Simulation summary

crystal & space group & case & functional & remark & phonon frequency (below which 50% of the heat is carried) [THz] & phonon mean free path (below which 50% of the heat is carried) [nm] \\
\hline
3C-SiC & F-43m & K on C's site, charge +3, no free-carrier scattering, 1e20 defects/cm³, 300 K, relaxation-time approximation & PBEsol (partly with r2SCAN force constants) + T-matrix and Boltzmann transport & the same calculation in r2SCAN missed its lab check on dopants that give free carriers; the defect's scattering is probably a little low; may not be converged in the phonon mesh; from a small supercell, whose images affect the defect strongly & 3.4 & 480 \\
diamond cubic Si & Fd-3m & Y on Si's site, charge +1, Y relaxed off the site, no free-carrier scattering, 1e20 defects/cm³, 300 K, relaxation-time approximation & HSE06 (partly with r2SCAN force constants) + T-matrix and Boltzmann transport & the same calculation in r2SCAN missed its lab check on dopants that give free carriers; rough, as its electronic state depends on the k-points & 1.0 & 2500 \\
wurtzite aluminum nitride & P6$_3$mc & substitutional phosphorus on the aluminum site ($\mathrm{P_{Al}}$), charge +2, no free-carrier scattering, 1e20 defects/cm³, 300 K, relaxation-time approximation & r2SCAN + T-matrix and Boltzmann transport & this method missed its lab check on dopants that give free carriers; the defect's scattering is probably a little low & 4.2 & 450 \\
BN & F-43m & interstitial Cu, charge -1, no free-carrier scattering, 1e20 defects/cm³, 300 K, relaxation-time approximation & PBEsol (partly with r2SCAN force constants) + T-matrix and Boltzmann transport & the same calculation in r2SCAN missed its lab check on dopants that give free carriers; the defect's scattering is probably a little low; from a small supercell, whose images affect the defect strongly & 9.6 & 80 \\
zinc-blende GeSi & F-43m & Pt on Si's site, ordered model, neutral, 1e20 defects/cm³, 300 K, relaxation-time approximation & r2SCAN + T-matrix and Boltzmann transport & this method missed its lab check; may not be converged in the phonon mesh; rough, as its electronic state depends on the k-points; the real, disordered material conducts heat much less well; rough, as an atom is too loosely held to be harmonic & 3.5 & 27 \\
zinc-blende indium phosphide & - & substitutional sodium on the indium site ($\mathrm{Na_{In}}$), charge -2, no free-carrier scattering, 1e20 defects/cm³, 300 K, relaxation-time approximation & HSE06 (partly with r2SCAN force constants) + T-matrix and Boltzmann transport & the same calculation in r2SCAN missed its lab check on dopants that give free carriers; the defect's scattering is probably a little low & 0.92 & 530 \\
rutile SnO2 & P42/mnm & Y on Sn's site, charge -1, no free-carrier scattering, 1e20 defects/cm³, 300 K, relaxation-time approximation & PBEsol (partly with r2SCAN force constants) + T-matrix and Boltzmann transport & the same calculation in r2SCAN missed its lab check on dopants that give free carriers; the defect's scattering is probably a little low & 2.9 & 61 \\
α-alumina & R$\bar{3}$c & substitutional arsenic on the aluminum site ($\mathrm{As_{Al}}$), charge -2, As relaxed off the site, no free-carrier scattering, 1e20 defects/cm³, 300 K, relaxation-time approximation & PBEsol (partly with r2SCAN force constants) + T-matrix and Boltzmann transport & the same calculation in r2SCAN missed its lab check on dopants that give free carriers; the defect's scattering is probably a little low & 3.8 & 43 \\
MgO & Fm-3m & Gd on Mg's site, charge +1, no free-carrier scattering, 1e20 defects/cm³, 300 K, relaxation-time approximation & HSE06 (partly with r2SCAN force constants) + T-matrix and Boltzmann transport & the same calculation in r2SCAN missed its lab check on dopants that give free carriers; the defect's scattering is probably a little low & 6.5 & 21 \\
B4 zinc oxide & - & substitutional gold on the zinc site ($\mathrm{Au_{Zn}}$), charge -1, Au relaxed off the site, no free-carrier scattering, 1e20 defects/cm³, 300 K, relaxation-time approximation & r2SCAN + T-matrix and Boltzmann transport & this method missed its lab check on dopants that give free carriers; the defect's scattering is probably a little low & 2.5 & 30 \\
AlSb & F-43m & B on Sb's site, charge -2, no free-carrier scattering, 1e20 defects/cm³, 300 K, relaxation-time approximation & PBEsol (partly with r2SCAN force constants) + T-matrix and Boltzmann transport & the same calculation in r2SCAN missed its lab check on dopants that give free carriers; the defect's scattering is probably a little low & 0.98 & 650 \\
monoclinic hafnium oxide & P2$_1$/c & substitutional phosphorus on the oxygen site ($\mathrm{P_{O}}$), threefold O site, charge +5, P relaxed off the site, like an interstitial beside a vacancy, no free-carrier scattering, 1e20 defects/cm³, 300 K, relaxation-time approximation & HSE06 (partly with r2SCAN force constants) + T-matrix and Boltzmann transport & the same calculation in r2SCAN missed its lab check on dopants that give free carriers; the defect's scattering is probably a little low; the host's anharmonic force constants fit less well than usual & 1.9 & 35 \\